Simulation summary

At the GGA-PBEsol level, SnHfPb2O6 in I4mm shows a ΔHf of -2.08 eV per atom.
According to PBE+U, VLi3Rb2O4 in Ibam has a ΔHf of -2.02 eV per atom.
According to PET-OMat-S (machine-learned potential), VKH3 in Pm-3m has a ΔHf of -0.03 eV per atom.
At the PET-OMat-S (machine-learned potential) level, VNa3P2Cl2 in Fmm2 shows a ΔHf of -0.79 eV per atom.
At the PET-OMat-S (machine-learned potential) level, CoFe3B4 in Pm shows a ΔHf of -0.36 eV per atom.
Experiment gives TiPbO3 (macedonite, P4mm) a formation enthalpy of -1198.7 kJ/mol, or -2.4847 eV/atom (298.15 K). At the GGA-PBE level, cubic perovskite TiPbO3 (relaxed from Pm-3m) shows a ΔHf of -2.25 eV per atom.
According to PET-OMat-S (machine-learned potential), CoFe5Mn2 in Amm2 has a ΔHf of 0.05 eV per atom.
At the PW91 level, Zr3SiO8 in P-4m2 (remark: doubtful: it includes the strain energy of another functional's geometry) shows a ΔHf of -3.10 eV per atom.
At the GGA-PBE level, RuPdPt2Si4 in Pm shows a ΔHf of -0.66 eV per atom.
In the lab, AgCl (Fm-3m) shows a formation enthalpy of -0.6581 eV/atom (298.15 K). According to GGA-PBE, rock-salt AgCl in Fm-3m (started as rocksalt) has a ΔHf of -0.50 eV per atom.
According to r²SCAN, Ga6P5As in Cm has a ΔHf of -0.51 eV per atom.
At the GGA-PBE level, Co6Fe6Mn5Er2 in R-3m shows a ΔHf of -0.04 eV per atom.